Simulation summary

r2SCAN+rVV10 run on C12H24CuN10O8 [P-1] finished: number of electrons in occupied 3d states per Cu atom = 9.2, mean energy of the filled copper 3d states measured from the valence band edge = -1.83 eV, number of electrons in occupied 2p states per C atom = 2.6, mean energy of the filled carbon 2p states measured from the valence band edge = -5.25 eV, number of electrons in occupied 2p states per O atom = 5.0, mean energy of the filled oxygen 2p states measured from the valence band edge = -4.32 eV
DFT-r2SCAN run on MgPbO3 [R3c] finished: hole effective mass in the ab plane = 2.8 mₑ, hole effective mass along c = 3.3 mₑ
DFT-r2SCAN run on In2PdSr [Cmcm] finished: zz component of the Sr electric-field-gradient tensor in its principal axis system = 5.24 ×10²¹ V/m², asymmetry parameter of the electric field gradient at Sr = 0.61, absolute value of eQV_zz/h at the strontium nucleus = 38.7 MHz, highest nuclear quadrupole resonance frequency of strontium = 6.25 MHz, zz component of the In electric-field-gradient tensor in its principal axis system = 9.11 ×10²¹ V/m², asymmetry parameter of the electric field gradient at In = 0.32
r2SCAN+rVV10 run on FrCuS3 [C2/c] finished: electron DOS effective mass = 2.5 mₑ, effective DOS N_c (T = 300 K) = 1e+20 cm^-3, splitting between the lowest and second-lowest conduction bands = 0.18 eV, valence-band hole effective mass = 1.2 mₑ, effective hole mass for density of states calculations = 2.4 mₑ, 300 K effective density of valence-band states N_V = 9.4e+19 cm^-3
DFT-r2SCAN run on FeHf [Pm-3m] finished: reflectance trough wavelength = 540 nm, dip reflectance = 46 %
DFT-r2SCAN run on PtPd8Ba3 [R-3m] finished: mean atoms-in-molecules (AIM) charge on Ba = 1.23 e, mean atoms-in-molecules (AIM) charge on Pd = -0.36 e, mean atoms-in-molecules (AIM) charge on Pt = -0.79 e
DFT-HSE06 run on HfCaLi2Se4 [P2/m] finished: theoretical bandgap energy = 1.56 eV
DFT-r2SCAN run on YLa2Si2 [P4/mbm] finished: ε′(633 nm) = 4.3, absorptive part ε_2 of the complex permittivity for 633 nm light = 20
DFT-r2SCAN run on PtIr5S8 [F-43m] finished: Ir–S nearest-neighbor distance = 2.28 Å, Pt–S nearest-neighbor distance = 2.32 Å
DFT-r2SCAN run on GaZrY2N [P4/mmm] finished: colour parameter L* = 79, CIELAB a* = -2, b* = 0.00, C*_ab = 2
DFT-r2SCAN run on Cu2Al2TeS3 [C2] finished: average QTAIM atomic volume of Cu = 14.6 Å^3, average QTAIM atomic volume of Al = 5.9 Å^3, average QTAIM atomic volume of Te = 38.0 Å^3, average QTAIM atomic volume of S = 28.0 Å^3
DFT-r2SCAN run on Zn9AgRu2 [P4/mmm] (remark: metallic, and in good metals electrons carry most of the heat) finished: ratio of bulk to shear moduli (K/G) = 2.70, v_l = 4.69 km/s, sound velocity v_T (shear mode) = 2.33 km/s, mean sound velocity v_m = 2.62 km/s, Debye characteristic temperature = 324 K, minimum lattice thermal conductivity κ_min = 0.90 W m⁻¹ K⁻¹